MnReIr10 (C2/m) / rev-vdW-DF2 (remark: doubtful: it includes the strain energy of another functional's geometry) / formation energy from the elements: -0.1 eV per atom
Mg2Bi2S4IBr (Cm) / DFT-HSE06 / formation energy from the elements: -1.0 eV per atom
MgCu2SnTe4 (I-42m, tetragonal) / PET-OMat-S (machine-learned potential) / formation energy from the elements: -0.3 eV per atom
Ga3BN3As (P3m1, trigonal) / MACE-MPA-0 (machine-learned potential) / formation energy from the elements: -0.3 eV per atom
CsGaS2 (C2, monoclinic) / r²SCAN+D3(BJ)-ATM (remark: doubtful: it includes the strain energy of another functional's geometry) / formation energy from the elements: -1.3 eV per atom
ZrV3C4 (Pm-3m, cubic) / DFT-r2SCAN / formation energy from the elements: -0.5 eV per atom
ScAu4Al (F-43m) / DFT-r2SCAN / formation energy from the elements: -0.2 eV per atom
Y2NiSi (Amm2, orthorhombic) / DFT-PBEsol / formation energy from the elements: -0.7 eV per atom